Simulation summary

Sc3Au4Ge2 in P-62m was studied in r2SCAN meta-GGA, where its elastic constant (C11) equals 166 GPa, its elastic constant (C12) equals 107 GPa, its elastic constant (C13) equals 103 GPa, its elastic constant (C33) equals 143 GPa and its elastic constant (C44) equals 48.6 GPa.

Within r2SCAN meta-GGA, Nb₂Au₃ in I4/mmm, No. 139 is found to have an elastic constant (C11) of 243 GPa, an elastic constant (C12) of 138 GPa, an elastic constant (C13) of 149 GPa, an elastic constant (C33) of 254 GPa, an elastic constant (C44) of 76.9 GPa and an elastic constant (C66) of 40.0 GPa.

Within r2SCAN meta-GGA, V2Pd3Pt4 in C2/m is found to have an elastic constant (C44) of 137 GPa, an elastic constant (C55) of 90.2 GPa, an elastic constant (C66) of 126 GPa, an elastic constant (C15) of 34.6 GPa, an elastic constant (C25) of 7.2 GPa and an elastic constant (C35) of -31.5 GPa.

Within r2SCAN meta-GGA, HfTa₆Mo₂ in C2/m, No. 12 is found to have an elastic constant (C11) of 311 GPa, an elastic constant (C12) of 140 GPa, an elastic constant (C13) of 140 GPa, an elastic constant (C22) of 318 GPa, an elastic constant (C23) of 145 GPa and an elastic constant (C33) of 300 GPa.